Computed values

Sn2ZnAg6 (110) [Immm], slab thickness = 5.7 Å
functional: DFT-PBEsol
WF: 4.47 eV

In2PdLa2 (010) [C2/m], slab thickness = 8.0 Å
functional: DFT-r2SCAN
WF: 2.93 eV